Computed values

With HSE06 ΔSCF on r²SCAN+rVV10 geometries, we obtain for a surface O atom (bonded to Al, and to N of the adsorbate; 0.5 Å below the adsorbate-free surface's top heavy atom) beside reacted atomic N (turned into NH (with H from the slab, on O)) on non-crystalline Al2O3 carrying 7.2 OH per nm² of surface (0.90 nm⁻² coverage) (remark: its lab check passed, but had no case like this; one small patch, and a learned potential made the glass; the surface is metastable, as it has a lower form; other products may be lower) an O 1s binding energy (referenced to the vacuum level of the adsorbate-free surface, calibrated to one measured line) of 537.70 eV and a ΔEB(O 1s) relative to the substrate line of 1.71 eV.
With HSE06-D3(BJ)//r²SCAN+rVV10, we obtain for the reaction Al* + 3 F* + Htfac(g) → Al vacancy + AlF2(tfac)(g) + HF(g) (tfac = trifluoroacetylacetonate) at a top Al atom (originally bonded to 6 F) on sixfold-coordinated site on the α-AlF3 (01-12) surface (periodic surface cell, 1.92 nm² in area) (remark: r2SCAN+rVV10 missed its lab check on which materials etch) an overall reaction energy, normalised to the number of atoms removed of 4.27 eV.
Calculations on interstitial Li in luzonite Ga3AlAs4 (space group P-43m) (an ordered alloy) with HSE06 hybrid DFT (remark: a lower state may be missing; this method missed its lab check) yield a q_max (stable charge states) of 1 e and a lowest stable net charge of 0.00 e.
Calculations on an O atom (neighbours Ga at 1.92 Å (which has 5 O), Zn at 1.96 Å (4 O), In at 2.09 Å (4 O); 2.94 Å from the defect) at an O vacancy with one H 3.5 Å away (charge 0; as H on metal; the missing O was bonded to 3 In; the metals nearest to the vacant site are In at 2.0 Å, In at 2.3 Å, In at 2.5 Å, In at 2.8 Å and Zn at 3.4 Å) in amorphous mixed oxide of indium, gallium and zinc in the atomic proportions 5:1:6 with HSE06 on r²SCAN geometries (remark: a learned potential made the glass; it may ionize in a larger cell; this form is never the stable one in HSE06) yield a s-like net spin within the atom's PAW radius of 0.004 electrons and a p-orbital spin population in the atom's PAW sphere of 0.043 electrons.
With GGA-PBEsol, we obtain for monoclinic ZrO2, space group P21/c, with Si on 3.12% and Sn on 3.12% of cation sites (fully relaxed Zr30SiSnO64 supercell, one special quasi-random structure) (remark: not checked against measurements) an energy referenced to the polar Pca21 structure of -44.7 meV per formula unit.
Calculations on single calcium adatom on suspended monolayer ZrS2 (1T polytype) without defects with rev-vdW-DF2 on r²SCAN+rVV10 geometries (remark: the same calculation in r2SCAN+rVV10 missed its lab check) yield an E_bind at the most favourable binding site, free-atom reference, positive when bound of 3.87 eV.
Calculations on polar orthorhombic (Pca21) Hf0.5Zr0.5O2 with Tm on 6.25% of the cation sites and compensating vacancies on 1.56% of the O sites (stress-free, one quasi-random Hf15Zr15Tm2O63 cell, uniform polarization reversal with the polar and spacer layers swapping roles) with GGA-PBEsol (remark: not checked against measurements) yield a ferroelectric switching barrier of 47.2 meV per formula unit, an energy of the switched state relative to the initial state, with the dopant sites unchanged of 15.5 meV per formula unit and a spontaneous polarisation along c, taken as half the switched charge of 49.4 μC/cm2.
Calculations on an Al–Ga defect pair (AlIn–GaIn) in bixbyite indium oxide (charge +1, spin 1/2, on the In site with 6 O at a mean 2.18 Å and the In site with 6 O at a mean 2.19 Å, about C1 symmetry, nucleus: In with 6 O at 2.12 to 2.35 Å, 2.35 Å from the atom with the most spin) with DD-PBE0 on HSE06 geometries yield an indium-115 quadrupole coupling constant eQV_zz/h of 186 MHz and a spin density integrated over the atom's Voronoi cell of -0.004 electrons.
With DD-r²SCAN, we obtain for a Nb–O defect pair (Nb_{Hf}–O_{i}) in monoclinic hafnium oxide (space group P21/c) (energetically preferred configuration in each charge state) (remark: not checked against measurements) an ε(2−/−) − Ev of 4.64 eV, a pressure dependence of the (-1/-2) level above EV, d(ET − EV)/dP of 27 meV/GPa and a pressure coefficient of EC − ε(-1/-2) of -19 meV/GPa.
With HSE06 hybrid DFT, we obtain for a Sc–vacancy defect pair (ScGa–VN) in wurtzite gallium nitride (space group P63mc) (charge -1, spin 1, about Cs symmetry, nucleus: Ga with 3 N at 1.99 to 2.00 Å, 2.87 Å from the atom with the most spin) (remark: the ground state is unsure) a ⁶⁹Ga quadrupole coupling constant of 11.2 MHz, a quadrupole asymmetry parameter of 0.84, a spin density integrated over the atom's Voronoi cell of 0.273 electrons, a spin-up minus spin-down s occupation in the atom's PAW sphere of 0.073 electrons, a p-orbital spin population in the atom's PAW sphere of 0.080 electrons and a d-projected spin magnetization within the atom's PAW sphere of 0.011 electrons.
Calculations on an In atom (bonded to 6 O; 3.48 Å from the defect) at interstitial H (charge -1; as a hydroxyl; nearest metals Ga at 2.6 Å, Ga at 2.6 Å, In at 2.6 Å, Ga at 2.6 Å and In at 2.7 Å) in amorphous mixed oxide of indium, gallium and zinc in the atomic proportions 3:2:1 with r2SCAN meta-GGA (remark: such values missed their lab check, which had only other elements; a learned potential made the glass; it may ionize in a larger cell; metals trap two of the electrons, and in HSE06 such forms are almost never as stable as charge +1) yield a C_Q(¹¹⁵In) of 152 MHz and a η (EFG) of 0.10.
Calculations on a Cl atom (in Cl4Ta; bonded to Ta, and to Al of the surface; one of 2 alike) of the adsorbed product of the step TaCl5 → TaCl4* + Cl* on clean Al(111) (0.91 nm⁻² coverage) with RPBE ΔSCF on r²SCAN+rVV10 geometries (remark: not checked against measurements; the product may have lower forms) yield a ΔEB(Cl 2p3/2) + Φ(adsorbate-free surface), relative to the average over 5 Cl bonded to Ta in gaseous TaCl5 of -2.78 eV.
Calculations on a Ga atom (bonded to 4 O; 3.47 Å from the defect) at interstitial H (charge -1; as H on metal; nearest metals Ga at 1.6 Å, Ga at 2.9 Å, In at 3.4 Å, In at 3.4 Å and Ga at 3.5 Å) in a-In-Ga-O (cation ratio In:Ga = 1:5) with r2SCAN meta-GGA (remark: not checked against measurements; a learned potential made the glass; usually not the lowest form at this charge; without the cell's charged background, about 0.2 eV higher per unit of positive charge; with the core hole its sign may differ) yield an initial-state Ga 1s core-level shift (CLS) from the mean Ga binding energy in the defect-free film of -0.17 eV and an initial-state Ga 1s core-level binding energy shift relative to the same atom in the defect-free structure of 0.03 eV.
Calculations on an O atom (bonded to 1 In, 1 Ga and 1 Zn; 2.56 Å from the defect) at interstitial H (charge -1; as H on metal; nearest metals Ga at 1.6 Å, Ga at 2.0 Å, Ga at 2.9 Å, In at 3.0 Å and Zn at 3.3 Å) in amorphous mixed oxide of indium, gallium and zinc in the atomic proportions 1:3:6 with r2SCAN meta-GGA (remark: not checked against measurements; a learned potential made the glass; usually not the lowest form at this charge; without the cell's charged background, about 0.2 eV higher per unit of positive charge; with the core hole its sign may differ) yield an initial-state O 1s core-level shift (CLS) from the mean O binding energy in the defect-free film of -0.02 eV and an initial-state O 1s core-level binding energy shift relative to the same atom in the defect-free structure of -0.17 eV.
With ωB97M-V/SMD//B3LYP-D4, we obtain for the aqueous cleavage of the Ge-O bond of Ge(GeH3)3-OGeH3 (a cluster model of germanium's native oxide) by HCl (3 further explicit waters, etchant at 1 mol/L, its parts already together, associative path) (remark: this method missed its lab check) a G(reactant complex) − G(separated reactants) at 25 °C of 5.4 kJ/mol, a free energy of the adduct intermediate relative to the isolated reactants at 25 °C of -13.7 kJ/mol and a product-complex free energy at 25 °C, referenced to the free reactants of -16.6 kJ/mol.
Calculations on the reactant-side complex (gas-phase ligand exchange, TaI5 + SiH(CH3)3 → TaHI4 + SiI(CH3)3) (total electron spin 0) with ωB97X-D3(BJ) yield a ΔS(298 K, 1 bar) relative to separated reactants of -161.1 J/(mol K) and a net Hirshfeld charge on the first reactant moiety of -0.10 e.